First-principles data

The reaction Mo(NtBu)2(NMe2)2 → Mo(NtBu)2(NMe2)* + NMe2* (Mo(NtBu)2(NMe2)2 = bis(tert-butylimido)bis(dimethylamido)molybdenum) at a full inhibitor layer of acetic acid (bound by AcOH → C2H3O2* + ½ H2; 7.4 per nm²) on bare tungsten(110) (10 Pa gas pressure, 1.48 nm² cell) was studied in transition-state theory on optB88-vdW//r²SCAN+rVV10 (remark: not checked against measurements; from a constrained structure, not a true saddle; the inhibitors move aside, over an unknown barrier; with estimated vibrations), where its Arrhenius activation energy referenced to the adsorbed state at 250 °C equals 7.41 eV, its log10 k_fwd (k_fwd in s⁻¹, adsorbed reactant) at 250 °C equals -62.2 and its log10 of the probability of reaction per gas-surface collision at 250 °C equals -74.3. Within transition-state theory on HSE06-D3(BJ)//r²SCAN+rVV10, the reaction N-H* + MoO2(acac)2 → N-MoO2(acac)* + Hacac (MoO2(acac)2 = bis(acetylacetonato)dioxomolybdenum) at a full inhibitor layer of acetylacetone (enol) (bound by Hacac + NH2* → C5H7O2* + NH3; 3.4 per nm²), less one molecule per cell, on amorphous Si3N4 with 4.3 NH2 and 4.3 NH per nm² (1.16 nm² cell, gas at 10 Pa) (remark: not checked against measurements; crowded by its periodic images; its edge-sharing tetrahedra may be unusually reactive; one patch of a glass that a learned potential made; the slab has a lower form; with estimated vibrations) is found to have an Arrhenius activation energy referenced to the adsorbed state at 250 °C of 2.18 eV and a log10 k_fwd (k_fwd in s⁻¹, adsorbed reactant) at 250 °C of -9.4. The reaction [C5H7O2]* + Hf(MeCp)2Me(OMe) → Me* + [C5H7O2]Hf(MeCp)2(OMe)* (Hf(MeCp)2Me(OMe) = methoxo(methyl)bis(methylcyclopentadienyl)hafnium) at a full inhibitor layer of acetylacetone (enol) (bound by Hacac → C5H7O2* + ½ H2; 2.7 per nm²) on bare copper(111) (10 Pa gas pressure, 1.48 nm² cell) was studied in transition-state theory on rev-vdW-DF2//r²SCAN+rVV10 (remark: not checked against measurements; from a constrained structure, not a true saddle; the true top may be higher; with estimated vibrations), where its Arrhenius activation energy referenced to the adsorbed state at 250 °C equals 1.01 eV, its log10 k_fwd (k_fwd in s⁻¹, adsorbed reactant) at 250 °C equals 1.8 and its log10 of the probability of reaction per gas-surface collision at 250 °C equals -12.9. The reaction O-H* + HfCl4 → O-HfCl3* + HCl at a full inhibitor layer of (dimethylamino)trimethylsilane (bound by SiMe3(NMe2) + H* → SiC3H9* + C2H7N; 0.7 per nm²) on methyl-functionalized amorphous SiO2 (model of SiOCH) with 2.8 Si-CH3/nm² and 1.4 OH/nm² (10 Pa gas pressure, 1.45 nm² cell) was studied in transition-state theory on HSE06-D3(BJ)//r²SCAN+rVV10 (remark: not checked against measurements; one patch of a glass that a learned potential made; the slab may have a lower form; with estimated vibrations), where its Arrhenius activation energy referenced to the adsorbed state at 250 °C equals 0.64 eV, its log10 k_fwd (k_fwd in s⁻¹, adsorbed reactant) at 250 °C equals 6.5, its log k_b (base 10, backward reaction, s⁻¹) at 250 °C equals 9.1, its activation energy from the local Arrhenius slope for gaseous product desorption at 250 °C equals 0.24 eV, its log10 of the first-order rate constant for desorption of the gaseous product in s⁻¹ at 250 °C equals 11.7 and its log10 of the probability of reaction per gas-surface collision at 250 °C equals -5.0. Within transition-state theory on HSE06-D3(BJ)//r²SCAN+rVV10, the reaction PH2(tBu) → C4H10P* + H* (by P-H scission, with the H going to the surface's O; PH2(tBu) = (tert-butyl)phosphine) on amorphous Al2O3 with 7.2 OH per nm² (1.11 nm² cell, gas at 10 Pa) (remark: r2SCAN+rVV10 missed its lab check on sticking probabilities; a lower path may exist; one patch of a glass that a learned potential made; the slab has a lower form) is found to have an Arrhenius activation energy referenced to the adsorbed state at 250 °C of 1.68 eV, a log10 k_fwd (k_fwd in s⁻¹, adsorbed reactant) at 250 °C of -3.0, a log k_b (base 10, backward reaction, s⁻¹) at 250 °C of 8.9 and a log10(r_fwd / s⁻¹) per site at 250 °C, reverse reaction neglected of -6.8. The reaction [C5H4N]* + Ru(EtCp)(dmpd) → dmpd* + [C5H4N]Ru(EtCp)* (Ru(EtCp)(dmpd) = (2,4-dimethylpentadienyl)(ethylcyclopentadienyl)ruthenium) at a full inhibitor layer of pyridine (bound by pyridine → C5H4N* + ½ H2; 4.5 per nm²) on bare TiN(100) (1.78 nm² cell, gas at 10 Pa) was studied in transition-state theory on rev-vdW-DF2//r²SCAN+rVV10 (remark: not checked against measurements; from a constrained structure, not a true saddle; with estimated vibrations), where its Arrhenius activation energy referenced to the adsorbed state at 250 °C equals 7.46 eV, its log10 k_fwd (k_fwd in s⁻¹, adsorbed reactant) at 250 °C equals -58.3 and its log10 of the probability of reaction per gas-surface collision at 250 °C equals -73.0. The reaction HfCp(NMe2)3 → Hf(C5H5)(NMe2)2* + NMe2* (HfCp(NMe2)3 = (cyclopentadienyl)tris(dimethylamido)hafnium) at a full inhibitor layer of butanoic acid (bound by nPrCOOH → C4H7O2* + ½ H2; 6.3 per nm²) on bare ruthenium(0001) (10 Pa gas pressure, 1.57 nm² cell) was studied in transition-state theory on optB88-vdW//r²SCAN+rVV10 (remark: not checked against measurements; a surface atom is drawn up, over an unknown barrier; an inhibitor lifts off the surface, over an unknown barrier; from a constrained structure, not a true saddle; includes a rearrangement of the surface; its electronic state is in doubt; the inhibitors move aside, over an unknown barrier; with estimated vibrations), where its Arrhenius activation energy referenced to the adsorbed state at 250 °C equals 5.77 eV, its log10 k_fwd (k_fwd in s⁻¹, adsorbed reactant) at 250 °C equals -47.3 and its log10 of the probability of reaction per gas-surface collision at 250 °C equals -59.6. The reaction O-H* + HfCp(NMe2)3 → O-Hf(C5H5)(NMe2)2* + HNMe2 (HfCp(NMe2)3 = (cyclopentadienyl)tris(dimethylamido)hafnium) at a full inhibitor layer of butyl(dimethylamino)dimethylsilane (bound by SiMe2(nBu)(NMe2) + H* → SiC6H15* + C2H7N; 2.5 per nm²), less one molecule per cell, on a-HfO2 (6.7 OH/nm²) (10 Pa gas pressure, 1.19 nm² cell) was studied in transition-state theory on r²SCAN+rVV10 (remark: not checked against measurements; one patch of a glass that a learned potential made; with estimated vibrations), where its Arrhenius activation energy referenced to the adsorbed state at 250 °C equals 0.90 eV, its log10 A (s⁻¹), reaction from the adsorbed state, 250 °C equals 9.4, its log10 k_fwd (k_fwd in s⁻¹, adsorbed reactant) at 250 °C equals 0.7, its log k_b (base 10, backward reaction, s⁻¹) at 250 °C equals 8.4 and its log10 of the probability of reaction per gas-surface collision at 250 °C equals -10.3. The reaction [C8H17S]* + Mo(CO)6 → [C8H17S]Mo(CO)5* + CO at a full inhibitor layer of 1-octanethiol (bound by OctSH → C8H17S* + ½ H2; 5.9 per nm²), less one molecule per cell, on bare molybdenum(110) (10 Pa gas pressure, 1.54 nm² cell) was studied in transition-state theory on optB88-vdW//r²SCAN+rVV10 (remark: not checked against measurements; a structure isn't fully relaxed; from a constrained structure, not a true saddle; the reference layer relaxed to a lower form; with estimated vibrations), where its Arrhenius activation energy referenced to the adsorbed state at 250 °C equals 3.16 eV, its log10 k_fwd (k_fwd in s⁻¹, adsorbed reactant) at 250 °C equals -21.5 and its log10 of the probability of reaction per gas-surface collision at 250 °C equals -34.4. The reaction [C4H10O3P]H* + MoO2Cl2 → [C4H10O3P]MoO2Cl* + HCl at a full inhibitor layer of butylphosphonic acid (bound by BuPO3H2 + OH* → PC4H10O3* + H2O; 4.5 per nm²) on hydroxylated m-ZrO2(-111) surface (4.5 bridging OH/nm²) (10 Pa gas pressure, 1.33 nm² cell) was studied in transition-state theory on optB88-vdW//r²SCAN+rVV10 (remark: not checked against measurements; an unconfirmed saddle; the reference layer relaxed to a lower form; with estimated vibrations), where its Arrhenius activation energy referenced to the adsorbed state at 400 °C equals 0.79 eV, its log10 k_fwd (k_fwd in s⁻¹, adsorbed reactant) at 400 °C equals 6.5 and its log10 of the probability of reaction per gas-surface collision at 400 °C equals -6.1.